First-principles data

orthorhombic HfPt8Ta3 (Immm) was studied in MACE-MPA-0 (machine-learned potential) (remark: doubtful: the cell and its end members may not have kept one structure), where its ΔE_mix vs. I4/mmm HfPt2 and I4/mmm TaPt2 equals -2.738 meV atom⁻¹.